Calculated properties

| Formula | Symmetry | Functional | Result |
|---|---|---|---|
| Zr2Co | I4/mcm | PBEsol | density of states N(E) averaged over approximately EF ± 0.4 eV 1.185 states/eV per atom; ω_max(Γ) of the simulation cell 206.2 1/cm |
| NbS | P-6m2 | TM | density of states N(E) averaged over approximately EF ± 0.4 eV 0.605 states/eV per atom |
| PdAl | R-3m | LAK | density of states N(E) averaged over approximately EF ± 0.4 eV 0.316 states/eV per atom |
| Ta3AlC2 | P6_3/mmc | LDA | density of states N(E) averaged over approximately EF ± 0.4 eV 0.198 states/eV per atom |
| BaSr2Ca3 | P4/mmm | AM05 | density of states N(E) averaged over approximately EF ± 0.4 eV 1.495 states/eV per atom |
| ZrTaNb4N6 | P-6m2 | r²SCAN+SOC | density of states N(E) averaged over approximately EF ± 0.4 eV 0.243 states/eV per atom |
| CaNiPt2Al2 | Cmmm | r²SCAN+rVV10 | density of states N(E) averaged over approximately EF ± 0.4 eV 0.329 states/eV per atom; excess enthalpy over a mechanical mixture of P6/mmm CaNi3Al2 and P6/mmm CaPt3Al2 -44.67 meV/atom |
| Y2CoNiIn4 | Amm2 | AM05 | density of states N(E) averaged over approximately EF ± 0.4 eV 0.678 states/eV per atom; excess enthalpy over a mechanical mixture of Cmcm YNiIn2 and Cmcm YCoIn2 -1.267 meV/atom |